HfO2 (amorphous, 6.7 surface OH per nm²), O atom (bonded to H and C, and to Hf of the surface) of intact adsorbed CF3COOH, 0.84 nm⁻² coverage by PBEsol ΔSCF on r²SCAN+rVV10 geometries (remark: not checked against measurements; one small patch, and a learned potential made the glass; at best metastable, as a reacted form is lower; a bond of the surface opens) => O 1s binding energy shift relative to O bonded to H and C in gas-phase CF3COOH -3.74 eV
cubic GaP (F-43m), substitutional Bi on the P site at the (111) intrinsic stacking fault, charge state 0 by r²SCAN (VASP) => ΔV_rel at a site remote from the fault plane 17.6 Å^3
amorphous In-Zn-O with In:Zn = 1:3, Zn atom (neighbours O at 1.93, 1.95, 2.03 and 2.05 Å; nearest metal Zn at 2.55 Å; 1.83 Å from the defect) at an O vacancy (charge +2; the missing O was bonded to 2 In and 2 Zn; nearest metals Zn at 1.8 Å, Zn at 2.4 Å, In at 2.6 Å, Zn at 2.6 Å and In at 2.7 Å) by r²SCAN ΔSCF (remark: not checked against measurements; a learned potential made the glass; without the cell's charged background, about 0.2 eV higher per unit of positive charge) => Zn 2p core-level binding energy shift relative to the Zn average in the defect-free film 0.37 eV
SiCl3I on the Si/Ti-terminated C54 TiSi2(131) surface (a < b < c setting) by detailed balance with unit sticking on r²SCAN+rVV10//rev-vdW-DF2 (remark: the same calculation in rev-vdW-DF2 missed its lab check on binding energies; an adsorbate has partly split; some starts fell apart, so it may be short-lived) => log₁₀ of the desorption rate coefficient in s⁻¹ at 200 °C -5.6, log₁₀ of the desorption rate coefficient in s⁻¹ at 300 °C -1.8, log₁₀ of the desorption rate coefficient in s⁻¹ at 400 °C 0.7
Si–N bond cleavage by aqueous HF2⁻ in the silicon nitride cluster model SiH(OH)2-NHSiH3, 3 additional explicit water molecules, 1 M etchant, associative pathway, not the lowest path found by PBE0-D3(BJ)/SMD//B3LYP-D4 (remark: this method missed its lab check; ωB97M-V's Si-N barriers are far below those from measured etch rates) => overall free-energy barrier ΔG‡ (25 °C, largest climb from the reactants or any earlier minimum) 66.1 kJ mol⁻¹
SiCl4(ads) on clean Ru(10-10), adsorbed as the whole molecule, 1.09 per square nanometre by r²SCAN+rVV10 (remark: at best metastable, as a reacted form is lower in r2SCAN+rVV10) => net Bader charge of the adsorbate -0.69 e, ΔΦ_ads 0.07 eV
MoBr2 adsorbed on the (110) facet of Mo3Si with Si as the terminating layer by rev-vdW-DF2 (remark: this method missed its lab check) => formation energy relative to Mo(s), HBr(g) and H2(g) -2.47 eV
ZrO2:Y,Ga (P21/c monoclinic), Y on 3.12% and Ga on 3.12% of cation sites, compensating vacancies on 1.56% of O sites, zero stress, one Zr30YGaO63 special quasirandom structure (SQS) by DFT-LDA (remark: not checked against measurements) => energy referenced to the polar Pca21 structure -31.7 meV per formula unit